DFT results

* subsurface interstitial F under the Si-terminated CoSi2(111) surface, the most weakly bound atom of an adsorbed layer of 4.0 F atoms/nm² (2 per cell), with the others left on the surface, most stable site 2.58 to 5.16 Å deep: rev-vdW-DF2 (remark: a whole plane shifted sideways, so it may depend on the slab's size) lowest of three vibrational eigenfrequencies with only the F atom free to move 200 cm^-1, intermediate frequency among the three frozen-host vibrational modes of the fluorine atom 364 cm^-1, F local vibrational mode (LVM) frequency, highest of three, host frozen 434 cm^-1
* gaseous ScCl3(AsH3)⁺, doublet, cation of: (arsine)trichloroscandium: ωB97X-D3(BJ) Sc–Cl distance (center to ligand) 2.273 angstrom, Sc–As separation 2.933 angstrom, smallest As–Sc–Cl valence angle 69 deg, largest As–Sc–Cl bond angle 70 deg, minimum bond angle θ(Cl–Sc–Cl) 108 deg, largest ∠Cl–Sc–Cl 109 deg
* metallic silver (Ag) in #225, Cr on Ag's site at the top of the slip by 1/6[11-2] on (111): RPBE on r²SCAN geometries (remark: not checked against measurements) E_seg at the site nearest the fault plane, negative for binding 0.017 eV, minimum segregation energy among sites near the fault, negative if attractive 0.000 eV
* α-cristobalite SiO₂(101) with a single-silanol density of 4.9 × 10^14 cm⁻², etch step (*CH2)2(*O)SiF + HF(g) + H2O(g) → (*CH2)(*O)SiF2 + *CH3 + H2O(g) (HF breaking the Si-C back bond, with H2O as the proton's relay; CH2 in place of two of the site's O neighbours), 1.63 nm² supercell: rev-vdW-DF2//r²SCAN+rVV10 (remark: r2SCAN+rVV10 missed its lab check on barriers) reaction barrier with respect to the adsorbed reactant 2.19 eV, ETS − E_separated reactants 0.91 eV, barrier for the reverse step, starting from the adsorbed products 2.23 eV
* a-InZnO (In:Zn = 1:1), O atom (bonded to 2 In and 1 Zn; 3.37 Å from the defect) at an O vacancy holding one H (charge -1; as H on metal; the missing O was bonded to 3 In and 1 Zn; nearest metals In at 1.7 Å, In at 2.3 Å, In at 2.5 Å, In at 2.5 Å and Zn at 3.5 Å): DFT (r2SCAN) (remark: such values missed their lab check; a learned potential made the glass; it may ionize in a larger cell; metals trap two of the electrons, and in HSE06 such forms are almost never as stable as charge +1) C_Q(¹⁷O) 3.94 MHz, EFG asymmetry parameter η 0.48
* gaseous Mo(O)MeCl, name: chloro(methyl)oxomolybdenum: ωB97M-V//ωB97X-D3(BJ) E(cation, optimized) − E(cation, neutral geometry) -0.78 eV, E(anion, optimized) − E(anion, neutral geometry) -0.09 eV
* aqueous [Ti(C₂H₃O₃)(OH)₃(H₂O)] complex, distorted octahedral, singlet, ligand bound by 1 alcohol OH and 1 carboxyl O, protonated at coordinated alcohol O; ligand, in any protonation state: glycolate: ωB97M-V/SMD//B3LYP-D4 with no outer waters Wiberg bond index (WBI) for Ti–O(carboxyl) 0.49, Wiberg bond order from Ti to the ligand's alcohol OH 0.27, lowest Ti–hydroxide bond order (Wiberg) 0.96, highest Wiberg bond index (WBI) between Ti and a hydroxide ligand 0.98, Ti–OH2 Wiberg bond index 0.22
* the reaction Ru(cod)* → Ru(cyclo[CCH2CH2CHCHCH2CH2CH])* + H* on Ru(0001), cod: 1,5-cyclooctadiene: optB88-vdW//rev-vdW-DF2 (remark: the same calculation in rev-vdW-DF2 missed its lab check) ETS − EIS, with the adsorbed reactant as initial state 0.32 eV
* splitting of Si(OH)₂F-OH at its Si-O bond by H₃PO₄ with water as the solvent, 3 additional explicit H₂O, etchant at 1 mol L⁻¹, associative reaction path: PBE0-D3(BJ)/SMD//B3LYP-D4 (remark: this method missed its lab check; in ωB97M-V/SMD it lies below a neighboring minimum, so is no barrier from that side) ΔG(separated reactants → TS2) at 25 °C (H transfer) 25.5 kJ mol⁻¹
* low-density a-InGaZnO₄ (ρ = 5.24 g/cm³), Ga atom (bonded to 4 O at 1.79 to 1.89 Å), no defects, quench #8: r²SCAN with semicore states (remark: such values missed their lab check; a learned potential made the glass) ⁷¹Ga quadrupole coupling constant (C_Q) 20.0 MHz
* gallium sesquioxide (Ga₂O₃) in #12, cleavage on the (001) plane, β-Ga2O3 type, a > c > b, monoclinic angle 104°, cut across a 0.71 Å interlayer spacing, O termination on both faces: DFT (r2SCAN) decohesion stress at 0.15 Å opening without atomic relaxation 19.0 GPa, decohesion stress at 0.3 Å opening without atomic relaxation 29.0 GPa, decohesion stress at 0.45 Å opening without atomic relaxation 33.6 GPa, decohesion stress at 0.54 Å opening without atomic relaxation 34.7 GPa, decohesion stress at 0.6 Å opening without atomic relaxation 34.0 GPa, decohesion stress at 0.8 Å opening without atomic relaxation 31.1 GPa
* wurtzite AlN doped with 33.3% Gd on the cation sites, (0001) film, -3% biaxial strain, one Al₃₂Gd₁₆N₄₈ SQS: DFT (r2SCAN) (remark: not checked against measurements) static dielectric constant perpendicular to c at fixed strain 11.04, clamped static relative permittivity along the c axis 12.55
* Si_Ti in a-TiN, arithmetic mean over sites: DFT (r2SCAN) (remark: not checked against measurements; a learned potential made the glass) E_sub with μ_Si and μ_Ti set to the bulk elements 2.67 eV
* gas-phase dissociation SiH3Ph → SiH3 + Ph: r²SCAN-D4//ωB97X-D3(BJ) (remark: not checked against measurements) BDE at 0 K 3.80 eV
* B20 CoSi(001) / about 10 Å of melt-quenched TiN / B20 CoSi(001) junction, min. energy over 3 small samples, stack read from bottom to top, orientation relationship: close-packed rows parallel: DFT (r2SCAN) (remark: a learned potential made the glass; the film is partly ordered) average Bader charge per N atom in the interlayer -1.69 e, average Bader charge per Ti atom in the interlayer 1.78 e
* gaseous MoOBr4, name: tetrabromooxomolybdenum: PBE0-D3(BJ)//ωB97X-D3(BJ) (remark: not checked against measurements) first vertical ionization energy 9.62 eV, adiabatic ionization energy (rearranged cation) 9.09 eV, EA_v 4.19 eV, EA_ad 4.40 eV, VDE of the anion 4.48 eV